Computed values

compound, symmetry, case, method, remark, result
MgSc2Co, "P4/mmm, tetragonal", -, DFT (PBEsol), -, calculated bandgap 0.00 eV
KLi2AcBi2(11-20), "P-3m1, trigonal", 9.8 Å film, DFT (PBEsol), -, E_vac − E_VBM 3.36 eV
Y2Ni3Cu(10-10), "P6_3/mmc, hexagonal", 4.4 Å film, DFT-LDA, -, electron work function 3.36 eV
Mg5La2Y, "I4/mmm, tetragonal", -, DFT (PBEsol), -, formation energy per atom -0.07 eV/atom
TaMoN(110), "P4/nmm, tetragonal", 8.7 Å film, hybrid DFT (HSE06), -, calculated bandgap 0.00 eV
Y4ZnSe3, "I4/mmm, tetragonal", "neutral vacancy on the zinc sublattice (V_Zn), 32-atom cell", r2SCAN+SOC, -, N(E) within ~0.4 eV of E_F 0.434 states/eV per atom
RbLiCl2, P4/nmm, -, hybrid DFT (HSE06), -, calculated bandgap 6.08 eV
NaZr2VF11, "C2/m, monoclinic", "oxygen-for-fluorine substitution (O_F) (site 4 of 5), 1 in 22", DFT (r2SCAN), -, a-axis length 9.084 Å; unit-cell parameter b 6.750 Å; length of lattice vector c 7.735 Å; mean shortest interatomic distance from the doping site 1.783 Å; change in cell volume per atom -1.750 %
KYO2, "P6_3/mmc, hexagonal", -, DFT (PBEsol), -, calculated width of the largest electronic gap close to E_F 4.111 eV; calculated HOMO-LUMO gap 4.111 eV
Ba2AgZn4Al3, "P-4m2, tetragonal", "lithium-for-silver substitution (Li_Ag), 1 in 4", DFT (r2SCAN), -, N(E) within ~0.4 eV of E_F 0.470 states/eV per atom
TaPd2, "Immm, orthorhombic", "titanium-for-tantalum substitution (Ti_Ta), 1 in 9", hybrid DFT (HSE06), -, N(E) within ~0.4 eV of E_F 0.467 states/eV per atom
Zr6C5(110), "C2/m, monoclinic", 4.7 Å film, DFT (PBEsol), -, N(E) within ~0.2 eV of E_F 0.768 states/eV per atom
TaNb5W2, I4/mmm, "(100) surface, 9.1 Å film", hybrid DFT (HSE06), -, calculated bandgap 0.00 eV
Nb2AsP, C2, "Bi substituting for P (site 2 of 2), 1 in 9", DFT (PBEsol), -, energy of substitution 3.51 eV
Pt6Ga8Si, "R-3, rhombohedral", -, PET-MAD-S 1.6 (machine-learned potential), -, average volume per atom 16.3 Å^3/atom
AuAl, Pnma, "Tl substituting for Al, 6.25% Tl", vdW-DF3-opt1, -, N(E) within ~0.4 eV of E_F 0.253 states/eV per atom
MgCd2Zn4O7, "Cm, monoclinic", "neutral oxygen interstitial (O_i), 42-atom cell", DFT (PBEsol), -, max. displacement of host atoms 0.751 Å
ScPd14Zn, "P4/mmm, tetragonal", -, WC, -, N(E) within ~0.4 eV of E_F 1.100 states/eV per atom
InGa7P7As, "Cm, monoclinic", "neutral gallium-on-phosphorus antisite defect (Ga_P) (site 1 of 4), 32-atom cell, from the pure elements", PET-OMat-S (machine-learned potential), -, defect formation enthalpy ΔH_f 2.31 eV
Ru2Ni3Al5(100), "Cmmm, orthorhombic", 6.1 Å film, HISS, doubtful: it includes the strain energy of another functional's geometry, surface energy 2.34 J m-2
Zr3TiAs4, P3m1, -, MACE-MPA-0 (machine-learned potential), without LO-TO splitting, highest phonon wavenumber at q = 0 (without LO–TO splitting) 234 cm⁻¹
Nb16CuPt, "Cmmm, orthorhombic", -, hybrid DFT (HSE06), -, N(E) within ~0.4 eV of E_F 0.786 states/eV per atom
Ca2MnI6, "R-3, rhombohedral", "atomically thin sheet, 2 layers", rVV10, -, net spin moment 0.56 Bohr magnetons per atom
ScAuAg, P4/mmm, "(110) surface, 7.4 Å film", DFT (PBEsol), -, N(E) within ~0.2 eV of E_F 0.694 states/eV per atom